## Mo2Co3Si (space group P63/mmc)
r2SCAN results
remark: the magnetic order is undecided
maximum on-site magnetic moment: 0.72 Bohr magnetons
saturation magnetic polarisation Js: 0.11 T
spin polarization ratio at the Fermi energy (absolute value): 19 %
energy advantage of parallel spin alignment over the best alternative arrangement: -2 meV per magnetic atom

## Cl2Cs2I4Tc (space group I4/mmm)
r²SCAN+rVV10 results
maximum on-site magnetic moment: 2.09 Bohr magnetons
saturation magnetic polarisation Js: 0.00 T
energy advantage of parallel spin alignment over the best alternative arrangement: -11 meV per magnetic atom

## zirconium bismuth telluride Zr3BiTe (space group P4/nmm)
r2SCAN results
maximum on-site magnetic moment: 0.60 Bohr magnetons
saturation magnetic polarisation Js: 0.00 T
spin polarization ratio at the Fermi energy (absolute value): 0.00 %
energy advantage of parallel spin alignment over the best alternative arrangement: -35 meV per magnetic atom

## MnFe3P2 (space group Pm)
r2SCAN results
remark: the magnetic order is undecided
maximum on-site magnetic moment: 3.15 Bohr magnetons
saturation magnetic polarisation Js: 1.39 T
spin polarization ratio at the Fermi energy (absolute value): 1 %
energy advantage of parallel spin alignment over the best alternative arrangement: 9 meV per magnetic atom